First-principles data

an adlayer of NO on Hf/N-terminated HfN(100), 1.03 nm² cell
functional: RPBE//rev-vdW-DF2
remark: not checked against measurements
mean adsorption energy (per adsorbate, negative for favorable adsorption) at a surface density of 1.0 nm⁻²: -2.39 eV
mean adsorption energy (per adsorbate, negative for favorable adsorption) at a surface density of 1.9 nm⁻²: -2.37 eV
mean adsorption energy (per adsorbate, negative for favorable adsorption) at a surface density of 2.9 nm⁻²: -2.37 eV
mean adsorption energy (per adsorbate, negative for favorable adsorption) at a surface density of 3.9 nm⁻²: -2.28 eV
mean adsorption energy (per adsorbate, negative for favorable adsorption) at a surface density of 4.9 nm⁻²: -2.11 eV

amorphous In-Ga-Zn oxide (In:Ga:Zn = 1:1:4), O atom (bonded to 1 In, 1 Ga and 1 Zn; 3.40 Å from the defect) at an O vacancy (charge +2; the missing O was bonded to 2 Ga and 1 Zn; nearest metals Zn at 2.6 Å, Ga at 3.0 Å, Zn at 3.1 Å, Ga at 3.1 Å and In at 3.1 Å)
functional: LAK on r2SCAN geometries
remark: such values missed their lab check; a learned potential made the glass; includes a lasting rearrangement of the glass
nuclear quadrupole coupling constant C_Q of ¹⁷O: 4.66 MHz

zinc-blende indium phosphide, Si on the P site, most favourable atomic arrangement for each defect charge
functional: r2SCAN meta-GGA
acceptor level (-/0) above Ev: 0.07 eV
pressure coefficient of the energy separation from the VBM up to the (0/-1) level: -1 meV/GPa
∂(E_CBM − ε(0/-1))/∂P: 87 meV/GPa
measured: InP (F-43m): defect level above the valence band 0.03 eV (for Si, acceptor)

amorphous InGaZnO4 of low density (4.75 g/cm³), In atom (bonded to 5 O at 2.07 to 2.24 Å), defect-free, quenched sample 7
functional: HSE06 on r2SCAN geometries
remark: such values missed their lab check, which had only other elements; a learned potential made the glass
¹¹⁵In C_Q: -108 MHz

polar o-phase (Pca21) ZrO2 containing uncompensated O vacancies at a site concentration of 6.25%, Zr32O60 supercell, zero stress
functional: r2SCAN+rVV10
remark: not checked against measurements
arithmetic mean of the Voigt and Reuss bulk moduli: 190 GPa
modulus of rigidity (Hill average): 102 GPa

amorphous In-Ga-Zn oxide (In:Ga:Zn = 5:1:3), In atom (bonded to 5 O at 2.09 to 2.19 Å), defect-free, quenched sample 3
functional: r2SCAN meta-GGA
remark: such values missed their lab check, which had only other elements; a learned potential made the glass; the sign means little, as η is near 1
¹¹⁵In C_Q: 233 MHz
asymmetry parameter of the nuclear quadrupole interaction: 0.97

diffusion of the Al interstitial or interstitialcy along the Σ19 (331)[1-10] symmetric tilt grain boundary in diamond-cubic Si, net charge +1 e
functional: HSE06 hybrid DFT
remark: not checked against measurements; no finite-size charge correction; not relaxed in its magnetic state
minimum migration barrier over directions, relative to the bulk value: -0.51 eV

polar orthorhombic (Pca21) ZrO2 with Sc on 6.25% of the cation sites and compensating vacancies on 1.56% of the O sites, Zr30Sc2O63 SQS (one configuration), (111) film strained biaxially by -2%, collective polarization reversal with role reversal of polar and spacer layers
functional: r2SCAN+rVV10
remark: not checked against measurements
polarization reversal barrier: 37.7 meV per formula unit
reaction energy of polarization switching, E_final − E_initial, without dopant rearrangement: 17.4 meV per formula unit
spontaneous polarization Ps (half the switched charge along c): 54.6 μC cm⁻²
Ps (⊥ film plane): 32.5 μC cm⁻²